First-principles data

According to r2SCAN, LaSiO3F [#190] (at 300 kelvin) has a frequency below which heat is carried (50%) of 46 cm-1 and a frequency below which heat is carried (90%) of 246 cm-1.

According to r²SCAN+U+rVV10, W3CsCl9 [#147] (at 300 kelvin) has a frequency below which heat is carried (50%) of 21 cm-1 and a frequency below which heat is carried (90%) of 53 cm-1.

According to r2SCAN, D019 Co3W [#194] (at 300 kelvin) has a frequency below which heat is carried (50%) of 111 cm-1 and a frequency below which heat is carried (90%) of 232 cm-1.

At the r2SCAN level, Bi2TmO4I [#123] (at 600 kelvin) shows a frequency below which heat is carried (50%) of 63 cm-1 and a frequency below which heat is carried (90%) of 313 cm-1.

At the r2SCAN level, Ca2SrSbN [#123] (at 300 kelvin) shows a frequency below which heat is carried (50%) of 73 cm-1 and a frequency below which heat is carried (90%) of 264 cm-1.

According to r2SCAN, InCuGeS4 [#82] (at 600 kelvin) has a frequency below which heat is carried (50%) of 38 cm-1 and a frequency below which heat is carried (90%) of 64 cm-1.

At the r2SCAN level, NbNd2KO6 [#12] (at 600 kelvin) shows a frequency below which heat is carried (50%) of 55 cm-1 and a frequency below which heat is carried (90%) of 211 cm-1.

According to r2SCAN, AuInCr4S8 [F-43m] (at 600 K) has a frequency below which heat is carried (50%) of 85 cm-1 and a frequency below which heat is carried (90%) of 201 cm-1.

According to r2SCAN, GaHoO3 [#62] (at 600 kelvin) has a frequency below which heat is carried (50%) of 66 cm-1 and a frequency below which heat is carried (90%) of 272 cm-1.

At the r2SCAN level, D8₈ Mn5Si3 (at 300 kelvin) shows a frequency below which heat is carried (50%) of 93 cm-1 and a frequency below which heat is carried (90%) of 213 cm-1.

At the r2SCAN level, bismuth silicon oxide [#197] (at 300 kelvin) shows a frequency below which heat is carried (50%) of 30 cm-1 and a frequency below which heat is carried (90%) of 263 cm-1.

According to r2SCAN, BaNaBO3 [#12] (at 300 kelvin) has a frequency below which heat is carried (50%) of 56 cm-1 and a frequency below which heat is carried (90%) of 228 cm-1.

According to r²SCAN+rVV10, I-copper tungsten sulfide [#121] (at 600 kelvin) has a frequency below which heat is carried (50%) of 45 cm-1 and a frequency below which heat is carried (90%) of 109 cm-1.

At the r²SCAN+rVV10 level, fibrous red P [P-1] (at 600 K) shows a frequency below which heat is carried (50%) of 74 cm-1 and a frequency below which heat is carried (90%) of 204 cm-1.

According to r2SCAN, lutetium digermanate [#92] (at 600 kelvin) has a frequency below which heat is carried (50%) of 54 cm-1 and a frequency below which heat is carried (90%) of 102 cm-1.

According to r²SCAN+U, TaScNi2O6 [#146] (at 600 kelvin) has a frequency below which heat is carried (50%) of 61 cm-1 and a frequency below which heat is carried (90%) of 128 cm-1.

According to r2SCAN, gallium orthotantalate [#12] (at 300 kelvin) has a frequency below which heat is carried (50%) of 56 cm-1 and a frequency below which heat is carried (90%) of 194 cm-1.

At the r2SCAN level, BaWTeO5F2 [P21/c] (at 300 K) shows a frequency below which heat is carried (50%) of 37 cm-1 and a frequency below which heat is carried (90%) of 356 cm-1.

At the r2SCAN level, Cr3AlMn2Se8 [#166] (at 600 kelvin) shows a frequency below which heat is carried (50%) of 48 cm-1 and a frequency below which heat is carried (90%) of 112 cm-1.

According to r²SCAN+U, FeMnSi2O6 [#15] (at 300 kelvin) has a frequency below which heat is carried (50%) of 71 cm-1 and a frequency below which heat is carried (90%) of 297 cm-1.

At the r2SCAN level, β-sodium metagallate (at 600 kelvin) shows a frequency below which heat is carried (50%) of 61 cm-1 and a frequency below which heat is carried (90%) of 182 cm-1.

At the r2SCAN level, InLiF4 [#60] (at 300 kelvin) shows a frequency below which heat is carried (50%) of 62 cm-1 and a frequency below which heat is carried (90%) of 182 cm-1.

According to r2SCAN, BaPd2S4 [P21/m] (at 300 K) has a frequency below which heat is carried (50%) of 41 cm-1 and a frequency below which heat is carried (90%) of 131 cm-1.

At the r2SCAN level, NaCu3F7 [C2/c] (at 300 K) shows a frequency below which heat is carried (50%) of 52 cm-1 and a frequency below which heat is carried (90%) of 322 cm-1.

At the r2SCAN level, B19 TiAu [Pmma] (at 600 K) shows a frequency below which heat is carried (50%) of 53 cm-1 and a frequency below which heat is carried (90%) of 172 cm-1.

According to r²SCAN+rVV10, Zn2CdMgSe4 [#121] (at 300 kelvin) has a frequency below which heat is carried (50%) of 33 cm-1 and a frequency below which heat is carried (90%) of 92 cm-1.

According to r²SCAN+rVV10, ZnCd2Te2Se [#36] (at 300 kelvin) has a frequency below which heat is carried (50%) of 24 cm-1 and a frequency below which heat is carried (90%) of 70 cm-1.

According to r2SCAN, gallium(II) oxide [#44] (at 600 kelvin) has a frequency below which heat is carried (50%) of 76 cm-1 and a frequency below which heat is carried (90%) of 173 cm-1.

At the r²SCAN+rVV10 level, CuGaGeTe4 [I-4] (at 600 K) shows a frequency below which heat is carried (50%) of 34 cm-1 and a frequency below which heat is carried (90%) of 68 cm-1.

According to r2SCAN, Sr3GeO5 [P4/ncc] (at 600 K) has a frequency below which heat is carried (50%) of 55 cm-1 and a frequency below which heat is carried (90%) of 172 cm-1.

According to r2SCAN, O3-type sodium thiochromite (at 600 kelvin) has a frequency below which heat is carried (50%) of 108 cm-1 and a frequency below which heat is carried (90%) of 235 cm-1.

According to r2SCAN, IrSnSrO6 [#163] (at 600 kelvin) has a frequency below which heat is carried (50%) of 55 cm-1 and a frequency below which heat is carried (90%) of 123 cm-1.